Calculated properties

- S-covered NiAl(110) at a coverage of 8.7 S atoms/nm², starting from the clean surface, reaction H2S(g) → S(surface) + H2(g), 0.92 nm² surface cell: rev-vdW-DF2//r²SCAN+rVV10 (remark: r2SCAN+rVV10 missed its lab check; a rebuilt layer, which a real surface needn't reach) mean reaction energy (from zero up to this coverage) -1.34 eV
- α-quartz SiO₂(0001), geminal silanol coverage 9.7 nm⁻², after Cl replacement of 3.5 nm⁻² OH, reaction OH(surface) + HCl(g) → Cl(surface) + H2O(g), 1.44 nm² surface cell: rev-vdW-DF2//r²SCAN+rVV10 (remark: not checked against measurements) mean reaction energy (from zero up to this coverage) 0.45 eV, mean reaction energy (from 0.7 per nm² up to this coverage) 0.44 eV
- initially bare Pd(110), after adsorbing 9.3 Cl per nm², reaction HCl(g) → Cl(surface) + 1/2 H2(g), 0.86 nm² cell: RPBE//r²SCAN+rVV10 (remark: r2SCAN+rVV10 missed its lab check; a rebuilt layer, which a real surface needn't reach; its electronic state is in doubt; r2SCAN+rVV10's magnetism here may be an artefact) mean reaction energy (from zero up to this coverage) -0.10 eV
- clean C(100)-(2×1) surface of diamond, with symmetric dimers, after uptake of 23.7 H atoms/nm², reaction H(g) → H(surface), 1.01 nm² surface cell: RPBE//r²SCAN+rVV10 (remark: r2SCAN+rVV10 missed its lab check on metals; a rebuilt layer, which a real surface needn't reach; r2SCAN+rVV10's magnetism here may be an artefact) mean reaction energy (from zero up to this coverage) -3.44 eV
- initially bare wurtzite ZnO(101̄0) after substituting 2 F for each of 3.0 O per nm², reaction O(surface) + 2 HF(g) → 2 F(surface) + H2O(g), 1.34 nm² surface cell: rev-vdW-DF2//r²SCAN+rVV10 (remark: not checked against measurements) mean reaction energy (from zero up to this coverage) -1.46 eV, mean reaction energy (from 1.5 per nm² up to this coverage) -1.42 eV
- (101̄0) face of beta-Si₃N₄, initially pristine, after chlorine adsorption to a coverage of 4.5 atoms per nm², reaction HCl(g) → Cl(surface) + 1/2 H2(g), 1.32 nm² surface cell: RPBE//r²SCAN+rVV10 (remark: not checked against measurements; a rebuilt layer, which a real surface needn't reach) mean reaction energy (from zero up to this coverage) -1.34 eV
- (100)-(2×1) Si₀.₅Ge₀.₅ with a single Cl on each dimer atom, after trading 1.6 Cl per nm² for F, reaction Cl(surface) + HF(g) → F(surface) + HCl(g), 1.23 nm² surface cell: RPBE//r²SCAN+rVV10 (remark: r2SCAN+rVV10 missed its lab check on metals; one random arrangement of the alloy) mean reaction energy (from zero up to this coverage) -0.25 eV, mean reaction energy (from 0.8 per nm² up to this coverage) -0.24 eV
- Si(100)-(2×1), with one Cl on each dimer atom, after replacing 3.4 Cl per nm² by F, reaction Cl(surface) + HF(g) → F(surface) + HCl(g), 1.18 nm² cell: rev-vdW-DF2//r²SCAN+rVV10 (remark: r2SCAN+rVV10 missed its lab check on metals) mean reaction energy (from zero up to this coverage) -0.13 eV, mean reaction energy (from 1.7 per nm² up to this coverage) -0.13 eV
- OH-covered anatase TiO₂(001) with 4.7 nm⁻² on-top OH, after one-for-one F-for-OH exchange of 3.1 OH nm⁻², reaction OH(surface) + HF(g) → F(surface) + H2O(g), 1.28 nm² surface cell: HSE06//r²SCAN+rVV10 (remark: not checked against measurements; a rebuilt layer, which a real surface needn't reach) mean reaction energy (from zero up to this coverage) -0.42 eV, mean reaction energy (from 1.6 per nm² up to this coverage) -0.38 eV
- hydroxylated bixbyite Y₂O₃(111), with 3.1 bridging OH per nm², after replacing 0.5 OH per nm² by Cl, reaction OH(surface) + 1/2 Cl2(g) → Cl(surface) + 1/2 O2(g) + 1/2 H2(g), 1.94 nm² surface cell: rev-vdW-DF2//r²SCAN+rVV10 (remark: not checked against measurements) mean reaction energy (from zero up to this coverage) 0.57 eV
- Cu(110) + 8.4 O/nm² (adsorbed on the bare surface), reaction O(g) → O(surface), 0.72 nm² surface cell: rev-vdW-DF2//r²SCAN+rVV10 (remark: r2SCAN+rVV10 missed its lab check; a rebuilt layer, which a real surface needn't reach) mean reaction energy (from zero up to this coverage) -4.95 eV
- Al(100) + 0.8 F/nm² (adsorbed on the bare surface), reaction F(g) → F(surface), 1.27 nm² surface cell: rev-vdW-DF2//r²SCAN+rVV10 (remark: r2SCAN+rVV10 missed its lab check) mean reaction energy (from zero up to this coverage) -5.37 eV
- initially bare Mo(100), after adsorbing 10.1 F per nm², reaction 1/2 F2(g) → F(surface), 0.79 nm² cell: r²SCAN+rVV10 (remark: this method missed its lab check; r2SCAN+rVV10's magnetism here may be an artefact) mean reaction energy (from zero up to this coverage) -4.55 eV, mean reaction energy (from 7.6 per nm² up to this coverage) -4.40 eV
- initially clean m-HfO₂(001) after O → 2 Cl exchange at 2.8 O/nm² (rearranged structure), reaction O(surface) + Cl2(g) → 2 Cl(surface) + 1/2 O2(g), 1.05 nm² surface cell: RPBE//r²SCAN+rVV10 (remark: not checked against measurements; a rebuilt layer, which a real surface needn't reach) mean reaction energy (from zero up to this coverage) -0.53 eV
- N-covered RuAl(110) at a coverage of 4.0 N atoms/nm², starting from the clean surface, reaction NH3(g) → N(surface) + 3/2 H2(g), 1.00 nm² surface cell: rev-vdW-DF2//r²SCAN+rVV10 (remark: r2SCAN+rVV10 missed its lab check; r2SCAN+rVV10's magnetism here may be an artefact) mean reaction energy (from zero up to this coverage) 0.06 eV
- AlN(10-10), with one NH2 on each top Al and one H on each top N, after adsorbing 6.5 HF per nm², reaction HF(g) → HF(surface, split or whole), 0.93 nm² surface cell: RPBE//r²SCAN+rVV10 (remark: not checked against measurements) mean reaction energy (from zero up to this coverage) -1.31 eV, mean reaction energy (from 4.3 per nm² up to this coverage) -1.24 eV